Calculated properties

- m-HfO2, (Si_Hf + Si_Hf) complex, spin state with total moment 0 μB for defect charge -2 and 1 μB for defect charge -3, metastable form of the defect at charge -2: HSE (remark: a lower electronic state was found; one charge is never the lowest (negative U); the pair isn't bound at some charges; the host also self-traps holes; such energies were too low in their lab check) vertical emission energy for recombination of a valence band hole with the defect in charge state -3 3.36 eV
- monoclinic Ga2O3, vanadium replacing Ga, Ga site type: 4 × O at mean 1.84 Å, spin polarization 0 μB at q = +2 and 1 μB at q = +1, metastable minimum used for q = +1: HISS (remark: such values missed their lab check) vertical PL energy, conduction band electron captured by the defect at q = +2 1.80 eV, vertical photoionization energy for electron emission from charge state +1 4.69 eV
- AlN, point defect Sb_N, spin state with total moment 1 μB for defect charge +5 and 0 μB for defect charge +4, metastable form of the defect at charge +4: HSE (remark: one charge is never the lowest (negative U); the spin is unsure; an unsure charge correction; such energies were too low in their lab check) vertical PL energy, conduction band electron captured by the defect at q = +5 3.57 eV, vertical optical ionization energy, hole to the valence band, initial charge state +5 2.02 eV